When initially clean Si(111)-(2×2) adatom–rest-atom surface after adsorption of 2.6 Br atoms per nm² (1.53 nm² surface cell) is calculated with rev-vdW-DF2//r²SCAN+rVV10 (remark: r2SCAN+rVV10 missed its lab check on level shifts), the shift of the vacuum level from the unmodified surface (against the potential deep in the slab) is 0.30 eV.